Simulation summary

MnP2SnSeS5, two-dimensional (2D) nanosheet; DFT-r2SCAN (remark: doubtful); E_vac − E_VBM: 5.4 eV
ordered Mg0.5Zn0.5O (110) surface (P4/mmm), d_slab = 6.4 Å; PBE+D3; E_vac − E_VBM: 4.5 eV
orthorhombic calcium dichloride (001) surface (Pnnm), d_slab = 8.2 Å; rSCAN; E_vac − E_VBM: 7.5 eV
Ga3PAs2 (100) surface (Imm2), d_slab = 5.9 Å; DFT-PBEsol; E_vac − E_VBM: 5.1 eV
In5GaTeSe5, sheet; PBE+rVV10L (remark: doubtful); E_vac − E_VBM: 5.6 eV
copper silver sulfide (AgCuS) (Cmcm), (010) facet, d_slab = 10.1 Å; DFT-HSE06; E_vac − E_VBM: 5.5 eV
SnBiSbTe4 (R3m), two-dimensional (2D) nanosheet, layer count 1; DFT-PBE (remark: doubtful); E_vac − E_VBM: 5.0 eV
PtPdSe2S2 (Pc), sheet, 2 layers; rev-vdW-DF2; E_vac − E_VBM: 5.3 eV
ordered Ge2.5Si1.5C (11-20) surface (R3m), d_slab = 3.6 Å; DFT-PBEsol; E_vac − E_VBM: 4.7 eV
KInTe2 (101) surface (I4/mcm), d_slab = 11.3 Å; HSE06@PBE; E_vac − E_VBM: 5.3 eV
PdSeS (010) surface (P21/c), d_slab = 8.5 Å; DFT-PBE; E_vac − E_VBM: 4.8 eV
indium monoantimonide-I (110) surface, d_slab = 11.5 Å; DFT-r2SCAN; E_vac − E_VBM: 4.7 eV; vs lab value: ionisation energy 4.84 eV (single crystal, (110) face, 1x1 surface)
ordered MgS0.8Te0.2 (11-20) surface (R-3m), d_slab = 7.5 Å; DFT-PBEsol; E_vac − E_VBM: 4.7 eV
rock-salt lithium chloride (110) surface, d_slab = 14.3 Å; revTPSS; E_vac − E_VBM: 6.8 eV
MgSn2O5 (Cmcm), (001) surface, 15.3 Å film; PBE+D3(BJ); E_vac − E_VBM: 6.3 eV
ordered GaSe0.5S0.5, two-dimensional (2D) nanosheet; DFT-HSE06 (remark: doubtful); E_vac − E_VBM: 6.7 eV